- BaInCuS3 (barium indium copper sulfide) in Cmcm: WC electron effective mass 0.18 electron masses
- Cd5ZnSSe5 in P3m1, -1% biaxial strain in the (0001) plane: GLLB-SC electron effective mass 0.11 electron masses
- CBr4 (carbon tetrabromide) in I-42m, P = 3 GPa: SCAN+rVV10 electron effective mass 0.89 electron masses
- SrMg2P2 (strontium magnesium phosphide) in I4/mmm: LMBJ electron effective mass 0.33 electron masses
- Zn4Sn3SiP8 in C2, (001) plane strained biaxially by +2.4%, remaining dimensions unchanged: r2SCAN meta-GGA (remark: doubtful) electron effective mass 0.12 electron masses
- Ga2AlB2As5 in R3m, R3m site ordering, fraction of unlike pairs = 30%: MGGAC electron effective mass 0.23 electron masses
- LuGaO3 (lutetium gallium oxide) in Pm-3m: rSCAN electron effective mass 0.50 electron masses
- monoclinic tetrathiafulvalene (C6H4S4), (001) plane strained biaxially by +1.5%, remaining dimensions unchanged: HSE06+D3(BJ) (remark: doubtful) electron effective mass 1.38 electron masses
- GeI2 (germanium diiodide) in P63mc: EV93 electron effective mass 0.35 electron masses
- Ba3As2S8 in P-3m1, -0.75% biaxial strain in the (0001) plane: HSE06 hybrid DFT electron effective mass 0.40 electron masses
- Cs2BaPb2Te4 (cesium barium lead telluride) in C2/m: r2SCAN meta-GGA electron effective mass 0.30 electron masses
- AgCN (silver cyanide) in P6mm: r2SCAN meta-GGA electron effective mass 0.45 electron masses
- Mg2SiS4 in P-3m1, +1% uniaxial strain along [11-20]: SCAN+rVV10 electron effective mass 0.33 electron masses
- Ba2SrMgTe4 (barium strontium magnesium telluride) in P2/m: DFT (PBEsol) (remark: doubtful) electron effective mass 0.37 electron masses
- C6H12N2Te4 in P-1: r2SCAN+D3(BJ) (remark: doubtful) electron effective mass 1.48 electron masses
- C23H11F5Te2S2 in P-1: DFT-LDA electron effective mass 2.64 electron masses